Calculated properties

Within B3LYP-D4/C-PCM with 12 explicit outer waters, the dication [Sn(C2H8N2)(H2O)2]²⁺ in water (seesaw, singlet, ligand bound by 2 amine N; ligand, in any protonation state: ethylenediamine) is found to have a ⟨r(Sn–N_amine)⟩ of 2.346 Å, an average Sn–OH₂ bond length of 2.508 Å, a number of solute–H···OH₂ hydrogen bonds to the outer waters of 5 and a number of hydrogen bonds donated to the solute by outer-shell water molecules of 1. Within r2SCAN with semicore states, a Ga atom (bonded to 4 O at 1.81 to 1.92 Å) (the 3rd highest in coupling of 3 such) in amorphous indium gallium zinc oxide with an atomic ratio of In:Ga:Zn = 1:2:1 (defect-free, quenched sample 2) (remark: such values missed their lab check; a learned potential made the glass; the sign means little, as η is near 1) is found to have a ⁷¹Ga NMR quadrupolar coupling parameter C_Q of -23.9 MHz.